Simulation summary

Calculations on the band of the bend of OH bonded to Hf (mixed with the torsion of OH bonded to Si; one mode per cell) at the reacting site after the step Hf-O-H* + AlMe3 → Hf-O-AlMe2* + CH4 (earlier: HfCl4 binds at O-H and loses Cl as HCl, then H2O replaces the grafted group's Cl with OH, releasing HCl (three times)) on OH-terminated α-cristobalite SiO2(101) with 4.9 single Si-OH groups per nm² (simulation cell of 1.6 nm²) with r²SCAN+rVV10 (remark: not checked against measurements; the product may have lower forms; less sure, as it couples to atoms that were held) yield an IIR per cell (E ⊥ surface) of 6.2 km/mol.